{"compound": "the insertion of SnHF into H3Si-I", "method": "OrbMol (a learned potential, on PBE0 structures)", "binding energy (BE) of the intermediate complex [kJ/mol]": 40.86, "overall reaction energy [kJ/mol]": -71.85}
{"compound": "a-Co0.50Si0.50/Si (contact sample 2, dopant: P_Si, plane 4, site 1, NN: 4 Si)", "method": "a tunnelling model on r²SCAN (VASP, relaxed, k points: 4)", "log base 10 of the area-specific contact resistance in Ω cm²": -9.45}
{"compound": "Ru (10-14) grain boundary with substitutional S at the tight site", "method": "LDA (CP2K, unrelaxed, minimal basis)", "specific grain boundary resistance [fΩ m²]": 0.5369}
{"compound": "Sn for Si in plane 4 (site 1, with 4 Si as neighbours) at a contact of amorphous Hf0.50Si0.50 on Si, sample 4", "method": "HSE06 + spin-orbit coupling", "segregation energy relative to the bulk [eV]": 0.221, "change in electron Schottky barrier height [eV]": -0.000372}
{"compound": "Σ9(221) grain boundary in Mo, second form, with its roomy atom taken out, in a 3-fold cell", "method": "LDA (SIESTA, on a learned potential's structure, single-ζ)", "specific grain boundary resistance [fΩ m²]": 0.869}
{"compound": "Rh Σ5(210) GB with interstitial B (site 1) and Si substituting for Rh at the small-volume site", "method": "PET-MAD (a learned potential)", "ΔE_seg per defect [eV]": -0.854, "GB expansion eGB [Å]": 1.19}
{"compound": "CF(OH) insertion into H3C-SiH3", "method": "ωB97M-V (PySCF, def2-TZVPD)", "ΔE‡ for insertion [kJ/mol]": 106.31, "overall reaction energy [kJ/mol]": -165.29, "singlet–triplet separation of the inserting reagent [kJ/mol]": 249.87}
{"compound": "Σ3(111) grain boundary in Cu with O at interstitial site 2", "method": "r2SCAN meta-GGA", "ΔE_seg per defect [eV]": -0.0749, "grain-boundary energy γGB [J/m2]": -0.187, "GB expansion eGB [Å]": 1.04}
{"compound": "Σ3(112) grain boundary in Mo with O at interstitial site 3", "method": "r2SCAN meta-GGA", "ΔE_seg per defect [eV]": -1.52, "grain-boundary energy γGB [J/m2]": -1.32, "GB expansion eGB [Å]": 0.682, "specific grain boundary resistance [fΩ m²]": 1.512}
{"compound": "H2(H3C)Si-OSiF3", "method": "CCSD(T) (PySCF, basis: jun-cc-pV(T+d)Z)", "BDE(Si–O) [eV]": 5.978, "energy change on reaction with one fluorine atom [eV]": -0.488}
{"compound": "Ge hopping along Si³⁺-Si³⁺-O at a Si(110)/SiO2 interface, model H (entry 10: Si-Si 2.32 Å, Si-O-Si 122°) at +4.0% strain", "method": "r²SCAN (CP2K, on a learned potential's structure, mesh: 2, spin orbit: False)", "formation energy E_f relative to the atom in bulk crystalline Si [eV]": 2.91, "ΔE of the hop [eV]": 0.310}
{"compound": "oxygen on a monolayer of W on Os(0001)", "method": "r²SCAN (our DFT code)", "O adsorption energy at 1/4 ML coverage [eV]": -4.47, "incremental adsorption energy of O from 1/4 to 1/2 ML coverage [eV]": -4.44, "oxygen adsorption energy for the coverage step from 1/2 to 1 ML [eV]": -3.97, "ν⊥(O) at 1/4 ML [cm^-1]": 556}
{"compound": "Cu Σ5(310) GB with interstitial C (site 2) and a vacancy (expanded site)", "method": "PET-MAD (a learned potential)", "ΔE_seg per defect [eV]": -0.0310, "grain-boundary energy γGB [J/m2]": 1.84, "GB expansion eGB [Å]": 1.13}
{"compound": "a (21-30) grain boundary in Ru, second form", "method": "LDA (CP2K, on a learned potential's structure)", "specific grain boundary resistance [fΩ m²]": 1.030}
{"compound": "silicon atom jump along Si(0)-Si(III)-O at the interface between Si(001) and SiO2 (model A, entry 1, with Si-Si distance 2.39 Å and Si-O-Si angle 118°) under an applied strain of +3.0%", "method": "PET-MAD (a learned potential)", "ΔE of the hop [eV]": 1.45, "migration energy barrier [eV]": 1.45}
{"compound": "B for Si in plane 3 (site 1, with 4 Si as neighbours) at a contact of amorphous Zr0.50Si0.50 on Si, sample 1", "method": "r²SCAN (VASP, relaxed)", "segregation energy relative to the bulk [eV]": -0.344, "change in electron Schottky barrier height [eV]": 0.469, "V_doped − V_undoped [Å3]": -12.2}
{"compound": "a-Ti0.33Si0.67/Si (contact sample 4, dopant: In_Si, plane 2, site 1, NN: 4 Si)", "method": "a tunnelling model on r²SCAN (VASP, relaxed, spin orbit: False)", "log base 10 of the area-specific contact resistance in Ω cm²": -9.20}
{"compound": "Al hopping along Si⁰-Si²⁺-O at a rough Si(001)/SiO2 interface (entry 8: Si-Si 2.30 Å, Si-O-Si 132°) at +2.0% strain with charge +2", "method": "PET-MAD (a learned potential)", "ΔE of the hop [eV]": -0.940, "migration energy barrier [eV]": 0.583}
{"compound": "the insertion of AlH into H3SiH2Si-OH", "method": "CCSD(T) at the basis limit", "binding energy (BE) of the intermediate complex [kJ/mol]": 50.41, "ΔE‡ for insertion [kJ/mol]": -11.55, "overall reaction energy [kJ/mol]": -184.15}
{"compound": "3-fold supercell of the Σ5(210) copper grain boundary with one atom removed from the most crowded site", "method": "PET-MAD (a learned potential)", "ΔE_seg per defect [eV]": -0.903, "grain-boundary energy γGB [J/m2]": 1.08, "GB expansion eGB [Å]": 0.280}
{"compound": "oxygen on the (110) face of tungsten after a 10-langmuir dose of O2 at 300 K", "method": "kinetic Monte Carlo on PET-MAD (a learned potential)", "O* coverage [ML]": 0.73}
{"compound": "N jump between two O neighbors of Si⁴⁺ in Si(111)/SiO2 interface model A (site 1, Si-O-Si bond angles of 117° and 117°)", "method": "HSE06 hybrid DFT", "ΔE of the hop [eV]": 0.847, "migration energy barrier [eV]": 3.39}
{"compound": "Σ3(111) grain boundary in W with B at interstitial site 1", "method": "PET-MAD (a learned potential)", "ΔE_seg per defect [eV]": -2.58, "grain-boundary energy γGB [J/m2]": -0.0120, "GB expansion eGB [Å]": 0.569}
{"compound": "+2%-strained Al(1 ML)/Zr(0001) surface with adsorbed oxygen", "method": "PET-MAD (a learned potential)", "O adsorption energy at 1/4 ML coverage [eV]": -5.63, "incremental adsorption energy of O from 1/4 to 1/2 ML coverage [eV]": -5.68, "oxygen adsorption energy for the coverage step from 1/2 to 1 ML [eV]": -5.80, "ν⊥(O) at 1/4 ML [cm^-1]": 244}
{"compound": "Ga dopant occupying Si site 2 in layer 2 of an amorphous Ni0.50(Si,Ge)0.50 contact to Si0.5Ge0.5 (2 Ge and 2 Si nearest neighbors, sample 1)", "method": "HSE06 + spin-orbit coupling", "segregation energy relative to the bulk [eV]": -0.575, "change in electron Schottky barrier height [eV]": 0.310}
{"compound": "O/Re/Re/W(110)", "method": "PET-MAD (a learned potential)", "O adsorption energy at 1/4 ML coverage [eV]": -4.86, "incremental adsorption energy of O from 1/4 to 1/2 ML coverage [eV]": -4.52, "oxygen adsorption energy for the coverage step from 1/2 to 1 ML [eV]": -3.77, "ν⊥(O) at 1/4 ML [cm^-1]": 524}
{"compound": "O2 on Pt(111) with no preadsorbed species", "method": "r²SCAN (VASP)", "dissociation barrier of O2 [eV]": 0.00, "adsorption energy of dissociatively adsorbed O2 [eV]": -2.33, "work function before O2 adsorption [eV]": 5.79}
{"compound": "C hopping along O-Si⁴⁺-O at a Si(001)/SiO2 interface, model A (around 8: Si-O-Si 134° and 125°)", "method": "PET-MAD (a learned potential)", "ΔE of the hop [eV]": -0.575, "migration energy barrier [eV]": 1.60}
{"compound": "a Σ3(111) grain boundary in Ir with O in hole 1, in a 2-fold cell", "method": "PET-MAD (a learned potential)", "ΔE_seg per defect [eV]": -0.535, "GB expansion eGB [Å]": 1.01}
{"compound": "AlCl insertion into H3Sn-NH2", "method": "OrbMol (a learned potential, on PBE0 structures)", "binding energy (BE) of the intermediate complex [kJ/mol]": 78.60, "ΔE‡ for insertion [kJ/mol]": -19.29, "overall reaction energy [kJ/mol]": -132.31}
{"compound": "GaH insertion into ClH2Si-F", "method": "ωB97M-V (PySCF)", "ΔE‡ for insertion [kJ/mol]": 66.01, "overall reaction energy [kJ/mol]": -20.20}
{"compound": "B for Si in plane 1 (site 1, with 1 Ge and 3 Si as neighbours) at a contact of amorphous Ti0.33(Si,Ge)0.67 on Si0.5Ge0.5, sample 3", "method": "r²SCAN (VASP, relaxed)", "segregation energy relative to the bulk [eV]": -0.119, "change in electron Schottky barrier height [eV]": 0.389, "V_doped − V_undoped [Å3]": -8.46}